| Crystal | Space group | System | Functional | Remark | Result |
|---|---|---|---|---|---|
| SiO2(101) (α-cristobalite, single SiOH: 4.9 nm⁻²) | - | adsorbed product of the step O-H* + HfCp(NMe2)3 → O-Hf(NMe2)3* + CpH, coverage 0.61 per nm² | r²SCAN on r²SCAN+rVV10 geometries | the product may have lower forms | vacuum level with the adsorbate relative to that of the adsorbate-free surface -0.42 eV |
| Ir | Fm-3m | free-standing 0.68 nm thick (110) film, 5 atomic layers, with 9.5 H atoms/nm² adsorbed in an ordered layer on the top face, 300 K, current along [001] | RPBE on rescaled r²SCAN geometries | not checked against measurements; functionals differ widely on its moments | conductance per unit width in the ballistic limit 9.04 G₀/nm; ballistic conductance per unit area 1.02 ×10¹⁵ S/m²; (G_bal/A)/(G_bal/A)_bulk 0.507; electrical conductivity normalized to the bulk value for the same constant relaxation time 0.189; ballistic conductance relative to the clean film along the same crystal direction 0.721 |
| amorphous TiO2 network | - | reaction Ti-O + NH3 → Ti-NH2 + H-O of one molecule with one Ti-O bond, at one 1.92 Å bond picked for a low transition state, with the attacked Ti bonded to 5 O, and the leaving O to 3 Ti at angles of 105° and 114° to the bond | rev-vdW-DF2 on r²SCAN+rVV10 geometries | not checked against measurements; a learned potential made the glass; other bonds change too; the search is unsure in glasses with a metal | energy of the unreacted molecule adjacent to the bond vs. the isolated molecule and guest-free glass -0.42 eV |
| TiN | Fm-3m, no. 225 | in tension along [111], other stresses relaxed | r²SCAN | - | [1-10] lateral strain at a longitudinal tensile strain of 1% -0.2 %; [1-10] lateral strain at a longitudinal tensile strain of 2.5% -0.6 %; [1-10] lateral strain at a longitudinal tensile strain of 5% -1.1 %; [1-10] lateral strain at a longitudinal tensile strain of 7.5% -1.6 %; [1-10] lateral strain at a longitudinal tensile strain of 10% -2.0 %; [1-10] lateral strain at a longitudinal tensile strain of 12.5% -2.4 % |
| oxygen incorporated interstitially at the coincidence phase boundary between (001)-oriented TiSi2 in the C54 structure and Ti-terminated, (111)-oriented TiN | - | most stable site, one solute atom per 1.38 nm², matched at 7:19 surface cells, rotated by 4.2°, TiN strained by -3.1% and -3.6%, with a the shortest axis and c the longest | r²SCAN | an idealized interface, with no sites tried inside the TiN; may not be fully relaxed; the host has moments that may be an artifact; the interface was relaxed in a higher electronic state | r_min(O–Ti) measured from the solute 1.93 Å; r_min(O–Si) measured from the solute 2.29 Å; net atomic charge of the O solute (Bader) -1.37 e; Hirshfeld magnetic moment of the O solute 0.00 Bohr magnetons; Voronoi cell volume of the O solute 9.9 Å³ |
| adsorbate-free CoSi2(111) cut to expose an intact Si-Co-Si sandwich layer | - | surface Co atom (bonded to 7 Si, and to Zn of the adsorbate; 0.6 Å below the adsorbate-free surface's top heavy atom) beside reacted ZnMe2 (split into CH3Zn (on Co) and CH3 (on Si)), coverage 0.91 per nm² | r²SCAN ΔSCF on r²SCAN+rVV10 geometries | its lab check passed, but had no case like this; its calibration, in a metal, may not carry over; other products may be lower | cobalt 2p3/2 electron binding energy below the Fermi level after calibration against a single experimental peak 778.40 eV |
| gaseous PtCp(OH) | - | name: (cyclopentadienyl)(hydroxo)platinum | binary-encounter-Bethe (BEB) theory on Hartree-Fock orbitals with an ωB97M-V threshold | not checked against measurements; Hartree-Fock's electronic state may differ from DFT's | total electron-impact ionization cross section at 70 eV 17.9 Å²; total electron-impact ionization cross section at 100 eV 17.7 Å²; total electron-impact ionization cross section at 200 eV 14.5 Å²; total electron-impact ionization cross section at 500 eV 8.68 Å²; total electron-impact ionization cross section at 1000 eV 5.32 Å² |
| adlayer of CuCp on Cu(111) | - | 0.9 nm² cell | r²SCAN+rVV10//rev-vdW-DF2 | not checked against measurements | E_form per adsorbate (mean, 1.1 nm⁻², reference states Cu(s), CH4(g), H2(g)) 6.38 eV; E_form per adsorbate (mean, 3.3 nm⁻², reference states Cu(s), CH4(g), H2(g)) 6.24 eV; E_form per adsorbate (mean, 4.4 nm⁻², reference states Cu(s), CH4(g), H2(g)) 6.45 eV |
| non-crystalline In–Ga–Zn oxide with [In]:[Ga]:[Zn] = 2:1:2 | - | O atom (neighbours Ga at 1.85 Å (which has 4 O), Ga at 1.92 Å (5 O), Zn at 1.99 Å (4 O)), defect-free, quenched sample 3 | LAK ΔSCF on r²SCAN geometries | not checked against measurements; a learned potential made the glass | O 1s core-level binding energy shift relative to the O average in the defect-free film 0.00 eV |
| Si-I | - | migration of the sulfur interstitial, path: the lowest for long-range travel, charge 0 | r²SCAN | this method missed its lab check | activation volume for migration (positive when the barrier increases with pressure) -0.7 Å³; rate of change of the diffusion barrier with equibiaxial tensile strain in the (001) plane, lowest value over orientations -99 meV/%; dE_m/dε for in-plane biaxial strain, (001) plane (ε > 0 in tension, max. over orientations) 213 meV/%; lowest (signed) strain coefficient of the migration energy among orientations, under uniaxial tension along [110] -50 meV/%; largest (most positive) strain coefficient of the migration energy among orientations, under uniaxial tension along [110] 131 meV/% |
| electron-impact ion-pair formation from gas-phase PdO2 giving PdO⁺ and O⁻ | - | - | r²SCAN-D4//ωB97X-D3(BJ) | not checked against measurements; a ground state's spin is unsure | thermochemical reaction threshold ΔE(0 K) 10.54 eV |
| non-crystalline In–Ga–Zn oxide with [In]:[Ga]:[Zn] = 1:3:2 | - | O atom (bonded to 2 Ga; to 1 In and 2 Ga without the defect; 2.54 Å from the defect) at interstitial H (charge -1; as a hydroxyl; nearest metals Ga at 2.4 Å, Ga at 2.4 Å, In at 2.6 Å, In at 2.6 Å and Ga at 3.0 Å) | HSE06 on r²SCAN geometries | such values missed their lab check; a learned potential made the glass; it may ionize in a larger cell; metals trap two of the electrons, and in HSE06 such forms are almost never as stable as charge +1 | oxygen-17 quadrupolar coupling C_Q -4.71 MHz |